Simulation summary

Q: What does DFT (r2SCAN) give for scheelite CaWO4?
A: The Debye-averaged speed of sound is 2.77 km s⁻¹, the maximum sound velocity over all directions is 5.27 km s⁻¹, the slowest speed of sound in any crystal direction is 1.97 km s⁻¹, the characteristic acoustic impedance of the polycrystalline material is 28.8 MRayl and the amorphous limit of the lattice thermal conductivity at room temperature from the Cahill model is 0.89 W/m·K.